Ca2CrTaO6 [C2/m], neutral Cr vacancy, 40-atom cell
functional: SOGGA11
remark: not the ground state
M_tot per cell: 6 Bohr magnetons
highest spin moment of any atom: 2.074 Bohr magnetons

tetragonal CuLi2AsS4 [I-42m], Ni replacing Li (Ni_Li), 1/8 substitution
functional: r²SCAN
M_tot per cell: 1 Bohr magnetons
highest spin moment of any atom: 0.871 Bohr magnetons

trigonal Zn5Cd3S6Te2 [P3m1], P replacing S (P_S) (site 2 of 6), 1/18 substitution
functional: Hartree-Fock
remark: doubtful: the run may have ended in a false, metastable or unconverged electronic or spin state
M_tot per cell: 0.000 Bohr magnetons
highest spin moment of any atom: 0.252 Bohr magnetons

tetragonal ordered Cd0.2Hg0.8Te [I-4], Sb replacing Te (Sb_Te) (next to 4 Hg), 1/15 substitution
functional: r²SCAN
remark: doubtful
M_tot per cell: 0.243 Bohr magnetons
highest spin moment of any atom: 0.031 Bohr magnetons

MgPt2Ni [P4/mmm], neutral Mg vacancy, 32-atom cell
functional: HSE
remark: doubtful
M_tot per cell: 13.03 Bohr magnetons

cubic InLiRb2F6 [Fm-3m], neutral Rb vacancy (V_Rb), 40 atoms per supercell
functional: GGA-PBEsol
M_tot per cell: 0.996 Bohr magnetons
highest spin moment of any atom: 0.045 Bohr magnetons

Na2TiTeO6 [R3], neutral Te vacancy, 40-atom cell
functional: GGA-PBEsol
M_tot per cell: 6 Bohr magnetons
highest spin moment of any atom: 0.813 Bohr magnetons

B1 zinc monoxide, Nb replacing Zn (Nb_Zn), 1/16 substitution
functional: MS0
remark: doubtful: the moment doesn't fit the electron count, so bands are partly filled on this k-mesh
M_tot per cell: 2.037 Bohr magnetons
highest spin moment of any atom: 1.536 Bohr magnetons

rhombohedral Ga3In4Sb7 [R3], neutral Sb vacancy (V_Sb) (site 1 of 3), 28 atoms per supercell
functional: r2SCAN+D3(BJ)
remark: doubtful
M_tot per cell: 0.250 Bohr magnetons
highest spin moment of any atom: 0.040 Bohr magnetons

titanite-type CaGe2O5 [C2/c], Cr replacing Ge (Cr_Ge) (6-fold site), 1/8 substitution
functional: GGA-PBEsol
M_tot per cell: 2 Bohr magnetons
highest spin moment of any atom: 1.689 Bohr magnetons

monoclinic MnVCa2O7 [Cm], neutral O vacancy (Vac_O) (site 5 of 5), 33 atoms per supercell
functional: GGA-PBEsol
M_tot per cell: 8 Bohr magnetons
highest spin moment of any atom: 2.190 Bohr magnetons

orthorhombic TiLiNO [Pmmn], neutral O vacancy (V_O), 32 atoms per supercell
functional: r2SCAN+rVV10
remark: doubtful: the moment doesn't fit the electron count, so bands are partly filled on this k-mesh
M_tot per cell: 0.777 Bohr magnetons
highest spin moment of any atom: 0.060 Bohr magnetons

trirutile-type nickel tantalate, Cr replacing Ni (Cr_Ni), 1/4 substitution
functional: EV93
remark: doubtful: the moment doesn't fit the electron count, so bands are partly filled on this k-mesh
M_tot per cell: 8.311 Bohr magnetons
highest spin moment of any atom: 2.883 Bohr magnetons

triclinic Cd3B2O6 [P-1], neutral B vacancy (V_B) (site 1 of 2), 44 atoms per supercell
functional: PBEsol+D3
M_tot per cell: 1 Bohr magnetons
highest spin moment of any atom: 0.438 Bohr magnetons

rhombohedral VAgF6 [R-3], Hg replacing Ag (Hg_Ag), 1/4 substitution
functional: r2SCAN+rVV10
M_tot per cell: 1 Bohr magnetons
highest spin moment of any atom: 0.331 Bohr magnetons

CsAlF4 [P-62m], Si substituting for Al, 1 in 6
functional: r2SCAN+D3(BJ)
remark: doubtful
M_tot per cell: 0.333 Bohr magnetons
highest spin moment of any atom: 0.007 Bohr magnetons

trigonal silver thioaluminate [P3m1], Sb replacing Ag (Sb_Ag), 1/9 substitution
functional: GGA-PBEsol
remark: doubtful: the moment doesn't fit the electron count, so bands are partly filled on this k-mesh
M_tot per cell: 1.34 Bohr magnetons
highest spin moment of any atom: 0.219 Bohr magnetons

rhombohedral Ga4IrRu2Sr [R-3m], Mn replacing Ir (Mn_Ir), 1/4 substitution
functional: GGA-PBEsol
remark: doubtful
M_tot per cell: 3.615 Bohr magnetons

cubic V2Y2O7 [Fd-3m], Fe replacing vanadium (Fe_V), 1/8 substitution
functional: HSE
M_tot per cell: 11 Bohr magnetons
highest spin moment of any atom: 4.115 Bohr magnetons

cubic NiAc2MgO6 [Fm-3m], N replacing O (N_O), 1/24 substitution
functional: GGA-PBEsol
M_tot per cell: 1 Bohr magnetons
highest spin moment of any atom: 0.508 Bohr magnetons

orthorhombic Ni5PtMn2 [Pbam], Ga replacing Pt (Ga_Pt), 1/4 substitution
functional: r²SCAN
remark: doubtful
M_tot per cell: 42.64 Bohr magnetons

RbK2BiI6 [R3], Ba substituting for K (site 1 of 2), 1 in 8
functional: GGA-PBEsol
M_tot per cell: 1 Bohr magnetons
highest spin moment of any atom: 0.137 Bohr magnetons

NiAs-type magnesium telluride, Y replacing Mg (Y_Mg), 1/18 substitution
functional: SCAN+rVV10
remark: doubtful
M_tot per cell: 0.500 Bohr magnetons
highest spin moment of any atom: 0.176 Bohr magnetons

monoclinic Au2AgCsSe2 [C2/m], neutral Ag vacancy (V_Ag), 36 atoms per supercell
functional: r²SCAN
remark: doubtful: the moment doesn't fit the electron count, so bands are partly filled on this k-mesh
M_tot per cell: 0.741 Bohr magnetons
highest spin moment of any atom: 0.116 Bohr magnetons